First-principles data

1. Li2SrTa2S7 (I4/mmm): PBE formation energy -1.14 eV/atom
2. moissanite-6H (carborundum), P63mc (form 1) before relaxation: vdW-DF-cx (remark: doubtful: it includes the strain energy of another functional's geometry) formation energy -0.29 eV/atom; vs experiment: formation enthalpy = -65.2 kJ/mol (6H, 298 K)
3. tetragonal SnZrO3 (P4mm, tetragonal): rVV10 (remark: doubtful: it includes the strain energy of another functional's geometry) formation energy -2.64 eV/atom
4. rhombohedral Ti4WC5 (R-3m, rhombohedral): PBEsol formation energy -0.76 eV/atom